Computed values

O$_{12}$WY$_{6}$ (No. 148), uniaxially strained by +1.2% along [0001]; HSE06+BSE; E$_{b}$ (lowest direct exciton) 1.128 eV; spectral position of the lowest-energy bright exciton 4.118 eV; n(589 nm) with excitonic effects 2.154
AgCuIn2Te4 (I-42m); r2SCAN; lowest q = 0 optical phonon frequency ν$_{opt}$ (minus sign if imaginary) 37.42 cm-1; average lattice thermal conductivity at room temperature 3.370 W/(m K); κ$_{lat}$ ⊥ c at room temperature 3.441 W/(m K); κ$_{L}$ along the c axis at room temperature 3.228 W/(m K); average κ$_{L}$ at room temperature (isotopically pure) 3.389 W/(m K)
LuScSi2O7 (C2); rSCAN (remark: doubtful: it includes the strain energy of another functional's geometry); formation energy per atom -3.52 eV atom⁻¹
Cu3Al (I4/mmm); LDA (VWN); DOS within ~0.2 eV of E$_{F}$ 0.312 states/eV per atom; mean magnitude of the group velocity on the Fermi surface 9.658 10⁵ m/s
AgIrTi$_{4}$ (No. 123); r2SCAN+D3(BJ)-ATM+SOC; calculated VBM–CBM gap 0.00 eV
AsMg$_{2}$Pt$_{3}$ (No. 166), same cell size and shape as Mg$_{2}$Ni$_{3}$As; PBEsol+SOC; DOS within ~0.2 eV of E$_{F}$ 0.309 states/eV per atom
Br$_{2}$CdCl$_{2}$Cs$_{2}$ (No. 139); PBEsol (remark: doubtful); reciprocal of the direction-averaged inverse hole effective mass 2.545 m0
AlGaN2 (Cm); SCAN0 (remark: doubtful: it includes the strain energy of another functional's geometry); energy of mixing ΔE$_{mix}$ (reference states: AlN and GaN, both in space group P63mc) 4.676 meV per atom